Computed values

Within B2GP-PLYP-D3(BJ)//ωB97X-D3(BJ), the gas-phase dissociative ionization e⁻ + GeFBr → GeBr + F⁺ + 2 e⁻ (remark: not checked against measurements) is found to have a thermochemical threshold energy at 0 K of 22.72 eV.